CH3CH2C adsorbed on the Ir (100) facet / RPBE//rev-vdW-DF2 (remark: the same calculation in rev-vdW-DF2 missed its lab check) / formation energy (reference species: CH4(g), H2(g)) 2.14 eV
CH2CH2OH on Mo(110) with preadsorbed ethylbenzene (1.7 molecules/nm²), 1.75 nm² cell, PhEt: ethylbenzene / rev-vdW-DF2 (remark: this method missed its lab check on clean surfaces; the search may have missed a lower arrangement of the layer) / formation energy w.r.t. CH4(g) + H2O(g) + H2(g) 1.17 eV
NH2 on O-precovered Rh(111) (11.9 O/nm²), 1.01 nm² cell / optB88-vdW//rev-vdW-DF2 (remark: the same calculation in rev-vdW-DF2 missed its lab check on clean surfaces) / formation energy (reference species: NH3(g), H2(g)) 0.16 eV / weakening of adsorption relative to the clean surface (positive if weaker) 0.64 eV
C2H5 adsorbed on Ru(0001) precovered with 1.9 (Cp) per nm², 1.59 nm² cell / optB88-vdW//rev-vdW-DF2 (remark: the same calculation in rev-vdW-DF2 missed its lab check on clean surfaces) / formation energy (reference species: CH4(g), H2(g)) 1.05 eV